{"compound": "cubic BaCa3Pt", "space_group": "Pm-3m", "method": "DFT (r2SCAN)", "remark": "metallic, and in good metals electrons carry most of the heat", "ratio of bulk modulus to shear modulus": 2.00, "longitudinal sound velocity [km s⁻¹]": 3.46, "transverse sound velocity [km s⁻¹]": 1.89, "average speed of sound [km s⁻¹]": 2.11, "Debye temperature θ_D [K]": 187, "glass limit of κ_lat [W m⁻¹ K⁻¹]": 0.36}
{"compound": "orthorhombic SrCaSnN", "space_group": "Cmcm", "method": "DFT (r2SCAN)", "remark": "metallic, and in good metals electrons carry most of the heat", "ratio of bulk modulus to shear modulus": 1.51, "longitudinal sound velocity [km s⁻¹]": 4.51, "transverse sound velocity [km s⁻¹]": 2.67, "average speed of sound [km s⁻¹]": 2.96, "Debye temperature θ_D [K]": 306, "glass limit of κ_lat [W m⁻¹ K⁻¹]": 0.66}
{"compound": "tetragonal VMn2Rh", "space_group": "P4/mmm", "method": "DFT (r2SCAN)", "remark": "metallic, and in good metals electrons carry most of the heat", "ratio of bulk modulus to shear modulus": 1.68, "longitudinal sound velocity [km s⁻¹]": 5.76, "transverse sound velocity [km s⁻¹]": 3.32, "average speed of sound [km s⁻¹]": 3.69, "Debye temperature θ_D [K]": 458, "glass limit of κ_lat [W m⁻¹ K⁻¹]": 1.2}
{"compound": "cubic Ta4Fe7Ge6", "space_group": "Im-3m", "method": "DFT (r2SCAN)", "remark": "metallic, and in good metals electrons carry most of the heat", "ratio of bulk modulus to shear modulus": 1.85, "longitudinal sound velocity [km s⁻¹]": 5.15, "transverse sound velocity [km s⁻¹]": 2.89, "average speed of sound [km s⁻¹]": 3.21, "Debye temperature θ_D [K]": 399, "glass limit of κ_lat [W m⁻¹ K⁻¹]": 1.1}
{"compound": "LaRhAs", "space_group": "P63/mmc", "method": "DFT (r2SCAN)", "remark": "metallic, and in good metals electrons carry most of the heat", "ratio of bulk modulus to shear modulus": 4.04, "longitudinal sound velocity [km s⁻¹]": 4.27, "transverse sound velocity [km s⁻¹]": 1.84, "average speed of sound [km s⁻¹]": 2.08, "Debye temperature θ_D [K]": 221, "glass limit of κ_lat [W m⁻¹ K⁻¹]": 0.56}
{"compound": "monoclinic ordered Bi2Te2.5Se0.5", "space_group": "C2/m", "method": "r²SCAN+rVV10", "ratio of bulk modulus to shear modulus": 1.70, "longitudinal sound velocity [km s⁻¹]": 2.73, "transverse sound velocity [km s⁻¹]": 1.57, "average speed of sound [km s⁻¹]": 1.74, "Debye temperature θ_D [K]": 159, "glass limit of κ_lat [W m⁻¹ K⁻¹]": 0.31}
{"compound": "CaZrMn4Si4", "space_group": "P4/mmm", "method": "DFT (r2SCAN)", "remark": "metallic, and in good metals electrons carry most of the heat", "ratio of bulk modulus to shear modulus": 1.54, "longitudinal sound velocity [km s⁻¹]": 6.88, "transverse sound velocity [km s⁻¹]": 4.06, "average speed of sound [km s⁻¹]": 4.50, "Debye temperature θ_D [K]": 540, "glass limit of κ_lat [W m⁻¹ K⁻¹]": 1.4}
{"compound": "MnCo", "space_group": "Imma", "method": "DFT (r2SCAN)", "remark": "metallic, and in good metals electrons carry most of the heat", "ratio of bulk modulus to shear modulus": 1.65, "longitudinal sound velocity [km s⁻¹]": 5.74, "transverse sound velocity [km s⁻¹]": 3.32, "average speed of sound [km s⁻¹]": 3.69, "Debye temperature θ_D [K]": 474, "glass limit of κ_lat [W m⁻¹ K⁻¹]": 1.3}
{"compound": "VPd3Au2", "space_group": "Cmmm", "method": "DFT (r2SCAN)", "remark": "metallic, and in good metals electrons carry most of the heat", "ratio of bulk modulus to shear modulus": 3.10, "longitudinal sound velocity [km s⁻¹]": 4.21, "transverse sound velocity [km s⁻¹]": 2.00, "average speed of sound [km s⁻¹]": 2.25, "Debye temperature θ_D [K]": 268, "glass limit of κ_lat [W m⁻¹ K⁻¹]": 0.73}
{"compound": "NaCl-type holmium arsenide", "method": "DFT (r2SCAN)", "remark": "metallic, and in good metals electrons carry most of the heat", "ratio of bulk modulus to shear modulus": 1.40, "longitudinal sound velocity [km s⁻¹]": 4.48, "transverse sound velocity [km s⁻¹]": 2.71, "average speed of sound [km s⁻¹]": 2.99, "Debye temperature θ_D [K]": 309, "glass limit of κ_lat [W m⁻¹ K⁻¹]": 0.66}
{"compound": "tetragonal Nb4GaSi", "space_group": "P4/mcc", "method": "DFT (r2SCAN)", "remark": "metallic, and in good metals electrons carry most of the heat", "ratio of bulk modulus to shear modulus": 1.73, "longitudinal sound velocity [km s⁻¹]": 6.53, "transverse sound velocity [km s⁻¹]": 3.73, "average speed of sound [km s⁻¹]": 4.15, "Debye temperature θ_D [K]": 483, "glass limit of κ_lat [W m⁻¹ K⁻¹]": 1.2}
{"compound": "monoclinic Fe2Pd4Au3", "space_group": "C2/m", "method": "DFT (r2SCAN)", "remark": "metallic, and in good metals electrons carry most of the heat", "ratio of bulk modulus to shear modulus": 4.33, "longitudinal sound velocity [km s⁻¹]": 4.03, "transverse sound velocity [km s⁻¹]": 1.69, "average speed of sound [km s⁻¹]": 1.91, "Debye temperature θ_D [K]": 229, "glass limit of κ_lat [W m⁻¹ K⁻¹]": 0.67}
{"compound": "monoclinic Ru2O2F3", "space_group": "C2/c", "method": "DFT (r2SCAN)", "ratio of bulk modulus to shear modulus": 1.87, "longitudinal sound velocity [km s⁻¹]": 5.83, "transverse sound velocity [km s⁻¹]": 3.26, "average speed of sound [km s⁻¹]": 3.62, "Debye temperature θ_D [K]": 484, "glass limit of κ_lat [W m⁻¹ K⁻¹]": 1.4}
{"compound": "monoclinic Na3TbMo2O6", "space_group": "C2/m", "method": "r²SCAN+U", "ratio of bulk modulus to shear modulus": 1.74, "longitudinal sound velocity [km s⁻¹]": 5.58, "transverse sound velocity [km s⁻¹]": 3.18, "average speed of sound [km s⁻¹]": 3.54, "Debye temperature θ_D [K]": 455, "glass limit of κ_lat [W m⁻¹ K⁻¹]": 1.2}
{"compound": "triclinic MgNiP2O7", "space_group": "P-1", "method": "r²SCAN+U", "ratio of bulk modulus to shear modulus": 1.49, "longitudinal sound velocity [km s⁻¹]": 5.91, "transverse sound velocity [km s⁻¹]": 3.51, "average speed of sound [km s⁻¹]": 3.89, "Debye temperature θ_D [K]": 522, "glass limit of κ_lat [W m⁻¹ K⁻¹]": 1.5}
{"compound": "ScZr2Si2", "space_group": "P4/mbm", "method": "DFT (r2SCAN)", "remark": "metallic, and in good metals electrons carry most of the heat", "ratio of bulk modulus to shear modulus": 1.40, "longitudinal sound velocity [km s⁻¹]": 6.99, "transverse sound velocity [km s⁻¹]": 4.23, "average speed of sound [km s⁻¹]": 4.68, "Debye temperature θ_D [K]": 523, "glass limit of κ_lat [W m⁻¹ K⁻¹]": 1.2}
{"compound": "tetragonal LaNiPdAs2", "space_group": "P4/nmm", "method": "DFT (r2SCAN)", "remark": "metallic, and in good metals electrons carry most of the heat", "ratio of bulk modulus to shear modulus": 2.29, "longitudinal sound velocity [km s⁻¹]": 4.82, "transverse sound velocity [km s⁻¹]": 2.53, "average speed of sound [km s⁻¹]": 2.83, "Debye temperature θ_D [K]": 320, "glass limit of κ_lat [W m⁻¹ K⁻¹]": 0.79}
{"compound": "orthorhombic CsRbGa2As2O7", "space_group": "Imm2", "method": "DFT (r2SCAN)", "ratio of bulk modulus to shear modulus": 2.93, "longitudinal sound velocity [km s⁻¹]": 4.23, "transverse sound velocity [km s⁻¹]": 2.05, "average speed of sound [km s⁻¹]": 2.30, "Debye temperature θ_D [K]": 257, "glass limit of κ_lat [W m⁻¹ K⁻¹]": 0.65}
{"compound": "tetragonal Cr2Pd9Cu", "space_group": "P4/mmm", "method": "DFT (r2SCAN)", "remark": "metallic, and in good metals electrons carry most of the heat", "ratio of bulk modulus to shear modulus": 3.04, "longitudinal sound velocity [km s⁻¹]": 4.80, "transverse sound velocity [km s⁻¹]": 2.29, "average speed of sound [km s⁻¹]": 2.58, "Debye temperature θ_D [K]": 315, "glass limit of κ_lat [W m⁻¹ K⁻¹]": 0.88}
{"compound": "CrMnIr6", "space_group": "P-6m2", "method": "DFT (r2SCAN)", "remark": "metallic, and in good metals electrons carry most of the heat", "ratio of bulk modulus to shear modulus": 1.89, "longitudinal sound velocity [km s⁻¹]": 5.13, "transverse sound velocity [km s⁻¹]": 2.86, "average speed of sound [km s⁻¹]": 3.18, "Debye temperature θ_D [K]": 395, "glass limit of κ_lat [W m⁻¹ K⁻¹]": 1.1}
{"compound": "triclinic Nb4VO12", "space_group": "P1", "method": "r²SCAN+U", "ratio of bulk modulus to shear modulus": 1.58, "longitudinal sound velocity [km s⁻¹]": 5.93, "transverse sound velocity [km s⁻¹]": 3.48, "average speed of sound [km s⁻¹]": 3.85, "Debye temperature θ_D [K]": 493, "glass limit of κ_lat [W m⁻¹ K⁻¹]": 1.3}
{"compound": "orthorhombic Ca6Ag2Zn", "space_group": "Fmmm", "method": "DFT (r2SCAN)", "remark": "metallic, and in good metals electrons carry most of the heat", "ratio of bulk modulus to shear modulus": 1.88, "longitudinal sound velocity [km s⁻¹]": 3.87, "transverse sound velocity [km s⁻¹]": 2.16, "average speed of sound [km s⁻¹]": 2.40, "Debye temperature θ_D [K]": 228, "glass limit of κ_lat [W m⁻¹ K⁻¹]": 0.46}
{"compound": "tetragonal WPt4Cu3", "space_group": "I4/mmm", "method": "DFT (r2SCAN)", "remark": "metallic, and in good metals electrons carry most of the heat", "ratio of bulk modulus to shear modulus": 2.62, "longitudinal sound velocity [km s⁻¹]": 4.49, "transverse sound velocity [km s⁻¹]": 2.26, "average speed of sound [km s⁻¹]": 2.53, "Debye temperature θ_D [K]": 313, "glass limit of κ_lat [W m⁻¹ K⁻¹]": 0.86}
{"compound": "defect chalcopyrite zinc gallium telluride", "method": "r²SCAN+rVV10", "ratio of bulk modulus to shear modulus": 1.62, "longitudinal sound velocity [km s⁻¹]": 3.48, "transverse sound velocity [km s⁻¹]": 2.02, "average speed of sound [km s⁻¹]": 2.25, "Debye temperature θ_D [K]": 215, "glass limit of κ_lat [W m⁻¹ K⁻¹]": 0.43}